Computed values

orthorhombic Nb$_{2}$CaO$_{4}$ [Pbcm] / harmonic phonons in HSE06 (as a correction to r2SCAN's) / one-dimensional root-mean-square displacement of oxygen at 298 K (HSE06): 0.064 angstrom / average O phonon frequency (HSE06): 477 cm⁻¹